Computed values

[PET-MAD, on structures that it relaxed and DFT didn't] La6Nd4Ir23 [C2/m], (201) surface (remark: on (201), next to Ir, La and Nd): MLIP activation barrier Ea for N2 dissociation from the gas phase at MLIP-optimized geometries = 0.10 eV, activation energy for N2* dissociation (ML potential energies and geometries) = 1.28 eV, energy of the N2 dissociation transition state, optimised and evaluated with a machine-learned interatomic potential = 0.10 eV, machine-learned force field (MLFF) energy of side-by-side N2 dissociation products at MLFF-optimized geometries = -0.57 eV
[PET-MAD, on structures that it relaxed and DFT didn't] cubic CeRh3B [Pm-3m], (100) face (remark: on the CeRh side of (100), next to Ce and Rh): MLIP activation barrier Ea for N2 dissociation from the gas phase at MLIP-optimized geometries = 1.31 eV, activation energy for N2* dissociation (ML potential energies and geometries) = 2.34 eV, energy of the N2 dissociation transition state, optimised and evaluated with a machine-learned interatomic potential = 1.31 eV, machine-learned force field (MLFF) energy of side-by-side N2 dissociation products at MLFF-optimized geometries = 0.84 eV
[PET-MAD, on structures that it relaxed and DFT didn't] orthorhombic MgMoB4 [Immm], (112) face (remark: on (112), with the saddle 0.20 eV below the gas): MLIP activation barrier Ea for N2 dissociation from the gas phase at MLIP-optimized geometries = 0.00 eV
[PET-MAD, on structures that it relaxed and DFT didn't] NbO-type WN, (100) face (remark: on the W2N side of (100), next to W): MLIP activation barrier Ea for N2 dissociation from the gas phase at MLIP-optimized geometries = 0.73 eV, activation energy for N2* dissociation (ML potential energies and geometries) = 1.80 eV, energy of the N2 dissociation transition state, optimised and evaluated with a machine-learned interatomic potential = 0.73 eV, machine-learned force field (MLFF) energy of side-by-side N2 dissociation products at MLFF-optimized geometries = 0.65 eV
[PET-MAD, on structures that it relaxed and DFT didn't] orthorhombic ScNiSi [Pnma], (101) face (remark: on (101), next to Ni, Sc and Si): MLIP activation barrier Ea for N2 dissociation from the gas phase at MLIP-optimized geometries = 0.42 eV, activation energy for N2* dissociation (ML potential energies and geometries) = 1.13 eV, energy of the N2 dissociation transition state, optimised and evaluated with a machine-learned interatomic potential = 0.42 eV, machine-learned force field (MLFF) energy of side-by-side N2 dissociation products at MLFF-optimized geometries = -0.91 eV
[PET-MAD, on structures that it relaxed and DFT didn't] rhombohedral Li3Ni2 [R-3m], (0001) face (remark: on (0001), with the saddle 0.35 eV below the gas): MLIP activation barrier Ea for N2 dissociation from the gas phase at MLIP-optimized geometries = 0.00 eV